crystal  symmetry  theory  Eg(r2SCAN)/⟨me*⟩ [eV/mₑ]
BaCd2P2  P-3m1  DFT (r2SCAN)  5.8
K4BaZn6P6  P312  DFT (r2SCAN)  2